Co1 Rh3 Sc4 in P4/mmm; DFT (r2SCAN); C11: 236 GPa; C12: 84.0 GPa; C13: 92.5 GPa; C33: 207 GPa; C44: 59.7 GPa; C66: 59.8 GPa